First-principles data

Q: What does r²SCAN+rVV10 give for Ag3 O4 Zn1 [#166]?
A: The shear modulus μ is 14 GPa and the elastic modulus (E) is 39 GPa.

Q: What does r²SCAN+rVV10 give for ordered In0.5Al0.5N [#26]?
A: The calculated density is 5.56 g/cm³, the formation energy with respect to competing phases is 36 meV per atom and the cohesive energy is 4.87 eV atom⁻¹.

Task: estimate the r2SCAN meta-GGA result for B8 Mo3 Na1 [#12].
Answer: calculated density 6.21 g/cm³, cohesive energy 5.88 eV atom⁻¹ and D(E_F) 0.233 per eV per atom

Q: What does a learned potential, on slabs that it relaxed and DFT didn't give for Cu1 Li1 Ru2 [#164]?
A: The weighted surface energy ⟨γ⟩ from the Wulff construction (slabs optimised with an ML potential, not with DFT) is 1.39 J m-2, the Wulff area fraction of the main facet family from slabs relaxed with a machine-learning potential but not with DFT is 55 %, the Wulff shape flatness (MLIP-relaxed slabs, no DFT relaxation) is 2.42, the elongation of the Wulff construction from slabs optimized with a machine learning interatomic potential but not with DFT is 1 and the sphericity of the equilibrium crystal shape from slabs relaxed with a machine-learning potential rather than DFT is 0.78.

Task: estimate the r²SCAN+rVV10 result for B1 YSb (metal: Li).
Answer: onset voltage of reduction relative to lithium 0.19 V and Li capacity of the first reduction step 127 mAh/g

Q: What does r²SCAN+U+rVV10 give for Cu1 O4 Sr2 [#2]?
A: The cell volume per atom is 14.2 Å^3/atom.

Task: estimate the r2SCAN meta-GGA result for B10 In1 Nb2 S2 Ti4 [#187].
Answer: ΔE_f -1.02 eV atom⁻¹

Task: estimate the r2SCAN meta-GGA result for the (0001) Al1 Cu4 Ni1 surface [#174].
Answer: H2 adsorption energy ΔE_ads in the molecular state from r2SCAN -0.26 eV